Calculated properties

We ran DFT (r2SCAN) on A15 Mo3Si in Pm-3n and found that its ħω_p is 5.77 eV, its √⟨v_F²⟩ is 6.45 ×10⁵ m/s and its figure of merit ρ0λ is 9.70 ×10⁻¹⁶ Ω m².

We ran DFT (r2SCAN) on Y6BiP3S2 in C2/m and found that its ħω_p is 3.86 eV, its √⟨v_F²⟩ is 7.02 ×10⁵ m/s, its figure of merit ρ0λ is 23.7 ×10⁻¹⁶ Ω m², its minimum unscreened plasma frequency is 3.57 eV, its ωp,max is 4.05 eV and its ρλ along the most favorable axis is 21.3 ×10⁻¹⁶ Ω m².

We ran DFT (r2SCAN) on SmAu3Al7 in R-3c and found that its ħω_p is 3.58 eV, its √⟨v_F²⟩ is 7.08 ×10⁵ m/s, its figure of merit ρ0λ is 28.4 ×10⁻¹⁶ Ω m², its minimum unscreened plasma frequency is 2.14 eV, its ωp,max is 4.11 eV and its ρλ along the most favorable axis is 22.1 ×10⁻¹⁶ Ω m².

We ran DFT (r2SCAN) on ScAu3 in Pmmn and found that its ħω_p is 4.74 eV, its √⟨v_F²⟩ is 6.46 ×10⁵ m/s, its figure of merit ρ0λ is 15.2 ×10⁻¹⁶ Ω m², its minimum unscreened plasma frequency is 3.94 eV, its ωp,max is 5.24 eV and its ρλ along the most favorable axis is 12.7 ×10⁻¹⁶ Ω m².